4H-SiC in P6$_{3}$mc, As on the Si site paired with Sc on the Si site, 4H polytype, charge +1, spin 1/2, on the hexagonal site of Si and the quasi-cubic site of Si, about Cs symmetry, nucleus: Si with 4 C at 1.86 to 1.88 Å, 1.86 Å from the atom with the most spin, mean of 2 alike by r²SCAN on HSE06 geometries -> atomic spin population (Voronoi partitioning) -0.002 electrons
ordered Hf$_{0.5}$Zr$_{0.5}$O$_{2}$ in Pc, C on the O site paired with Y on the Zr site, polar orthorhombic phase, Hf and Zr in alternate (001) planes, charge 0, spin 1/2, on the O site with 2 Hf and 1 Zr at a mean 2.11 Å, about C1 symmetry, nucleus: Hf with 6 O at 2.05 to 2.24 Å and 1 C at 2.17 Å, 2.17 Å from the atom with the most spin by HSE06 (remark: this charge is never the stable one) -> atomic spin population (Voronoi partitioning) -0.008 electrons, atomic p spin population ρ$_{p}$ (PAW sphere) -0.001 electrons, d contribution to the site's PAW-sphere spin magnetisation -0.009 electrons